Simulation summary

isolated slab with 8 metal-atom layers built from bulk antipolar Pbca HfO$_2$ in the (201) orientation, H$_2$O adsorbed on both surfaces at 6 per 74 Å² each, indexed to lattice parameters 10.0, 5.2 and 5.0 Å
functional: LDA on r²SCAN+rVV10 geometries
remark: the same calculation in r2SCAN+rVV10 missed its lab check
surface energy (mean of both faces, relative to the crystal and free H2O at 0 K): -0.4 J/m²
energy change from the bare film (per H2O taken up, negative if favorable): -1.768 eV

isolated slab with 6 metal-atom layers built from bulk antipolar Pbca Hf$_{0.5}$Zr$_{0.5}$O$_2$ in the (001) orientation, uncapped, strained +1.5% along both in-plane axes, Hf and Zr each occupying every other cation plane, face indexed on a 10.0 × 5.2 × 5.1 Å lattice
functional: LDA on r²SCAN+rVV10 geometries
remark: not checked against measurements; it may have no barrier to the lower form; only metastable
surface energy (mean of both faces, relative to the equally strained crystal): 1.9 J/m²
energy relative to the bulk monoclinic (P21/c) phase without strain: 617.5 meV per cation
magnitude of the difference between its faces' vacuum levels: 0.00 eV

freestanding (110)-oriented rutile GeO$_2$ (P42/mnm) film 6 cation layers thick, bare 2×1 slab
functional: r²SCAN on r²SCAN+rVV10 geometries
remark: not checked against measurements
surface energy (mean of both faces): 1.2 J/m²
energy relative to the bulk rutile (P42/mnm) phase: 221.0 meV per cation
magnitude of the difference between its faces' vacuum levels: 0.00 eV

hexagonal cobalt (40$\bar{4}$1) (P6$_3$/mmc, hexagonal), vicinal, unreconstructed, terrace plane: (10$\bar{1}$0), terrace termination: short d$_{12}$, edge termination: 2nd lowest PBEsol energy, min. CN: 6 (Co)
functional: DFT (PBEsol)
remark: not checked against measurements
surface energy: 2.9 J/m²
measured: Co (phase not stated): mean surface energy = 1.95 J/m² (at melting point)